DFT-r2SCAN run on AlIn₂AuPd₂Ti₃Li₂ [I4̄m2], (112) facet finished: surface energy = 1.5 J/m2
DFT-r2SCAN run on SiPF7 [P213], (211) surface finished: surface energy = 0.0 J/m2
DFT-r2SCAN run on Y₄Sb₃O₁₆As [C2], (010) facet finished: surface energy = 1.0 J/m2
DFT-r2SCAN run on Ta₄Sr₃KO₁₂ [P6̄m2], (112̄0) facet finished: surface energy = 0.8 J/m2
DFT-r2SCAN run on Cu₂Cs₂GeSe₄ [Ibam], (010) facet finished: surface energy = 0.2 J/m2
r2SCAN+rVV10 run on Cs₄Ba₃BiC₄O₁₂SeF₃ [Pmm2], (102) facet finished: surface energy = 0.4 J/m2
r2SCAN+rVV10 run on TlGeTe₂ [Pbam], (110) facet finished: surface energy = 0.2 J/m2
DFT-r2SCAN run on SrIn2As2 [P63/mmc], (0001) surface finished: surface energy = 0.9 J/m2
DFT-r2SCAN run on Aurivillius-phase Ta₂Bi₂SrO₉ [Cmc2₁], (100) facet finished: surface energy = 0.8 J/m2
DFT-r2SCAN run on WYN₃ [R3c], (101̄0) facet finished: surface energy = 1.6 J/m2
r2SCAN+rVV10 run on Y6Bi5Te7 [C222], (010) surface finished: surface energy = 0.6 J/m2
DFT-r2SCAN run on NiNb [Fd3̄m], (210) facet, no spin finished: surface energy = 2.6 J/m2